DFT results

DFT-r2SCAN predicts that the La₅Zn₂Sn(101) surface in I4/mcm (outermost layer half a layer of La, subsurface La and Zn) has a mean tensile surface stress (τ11 + τ22)/2 of 0.4 N/m.